{"formula": "rhombohedral BaLa2FeO6", "sg": "R-3", "xc": "MACE-MPA-0 (machine-learned potential)", "shear modulus (Hill average) [GPa]": 24.53, "Young's modulus (Hill average) [GPa]": 64.48, "elastic constant C11 [GPa]": 152.5, "elastic constant C12 [GPa]": 65.15, "elastic constant C13 [GPa]": 8.12, "elastic constant C33 [GPa]": 90.67}
{"formula": "orthorhombic Co2Pd3Fe", "sg": "Pmm2", "xc": "MACE-MPA-0 (machine-learned potential)", "shear modulus (Hill average) [GPa]": 68.44, "Young's modulus (Hill average) [GPa]": 181.3, "Poisson's ratio (Hill average)": 0.325, "longitudinal speed of sound in a polycrystal [km/s]": 5.136, "transverse speed of sound in a polycrystal [km/s]": 2.616, "elastic Debye temperature [K]": 365.3}
{"formula": "hexagonal ZrIrSb", "sg": "P-62m", "xc": "DFT (PBEsol)", "shear modulus (Hill average) [GPa]": 50.60, "Young's modulus (Hill average) [GPa]": 138.1, "elastic constant C11 [GPa]": 237.9, "elastic constant C12 [GPa]": 172.2, "elastic constant C13 [GPa]": 120.7, "elastic constant C33 [GPa]": 232.2}
{"formula": "Au8Zn2Sn", "sg": "C2/m", "xc": "MACE-MPA-0 (machine-learned potential)", "shear modulus (Hill average) [GPa]": 12.65, "Young's modulus (Hill average) [GPa]": 36.44, "Poisson's ratio (Hill average)": 0.440, "longitudinal speed of sound in a polycrystal [km/s]": 2.789, "transverse speed of sound in a polycrystal [km/s]": 0.911, "elastic Debye temperature [K]": 117.7}